CuGaTe<sub>2</sub> (R3m) (with the lattice vectors of CuAlTe<sub>2</sub>) was studied in DFT (PBEsol), where its calculated band gap E<sub>g</sub> equals 0.00 eV. In experiments on unstrained CuGaTe2 (chalcopyrite, I-42d), the band gap is 1.2 eV (300 K).
Within vdW-DF-cx, HgLi<sub>3</sub> (Pm-3m) is found to have a calculated band gap E<sub>g</sub> of 0.00 eV.
Within optB86b-vdW, As<sub>3</sub>Ga<sub>2</sub>In<sub>4</sub>P<sub>3</sub> (Cm) (ε<sub>biax</sub> = -1.5% in the (001) plane, all other strains zero) is found to have a direction-averaged hole mass m<sub>h</sub> (harmonic mean) of 0.082 mₑ.
Within DFT (PBE), HfNb<sub>2</sub>O<sub>8</sub>Zr (P-4m2) (biaxial ε<sub>∥</sub> = +2%, (001) plane) is found to have a calculated band gap E<sub>g</sub> of 0.00 eV.
Fe<sub>3</sub>Ni<sub>2</sub> (I4/mmm) was studied in PET-OMat-S (machine-learned potential), where its volume equals 11.6 Å^3/atom.
An ultrathin sheet of GeSb<sub>2</sub>Se<sub>4</sub> (+2% in-plane uniaxial strain perpendicular to the shortest lattice vector, other dimensions fixed) was studied in DFT (LDA) (remark: doubtful), where its work function φ equals 4.98 eV.
Within DFT (PBEsol), PbGe4Se2Te3 (Cm) is found to have a mean bond length between the Pb site and its 6 nearest neighbours of 3.187 Å.
ordered Ba0.5Ca0.5SnO3 (P4/mmm) (on the lattice of BaPbSn2O6) was studied in DFT (PBE) (remark: doubtful), where its direction-averaged hole mass m<sub>h</sub> (harmonic mean) equals 1.784 mₑ.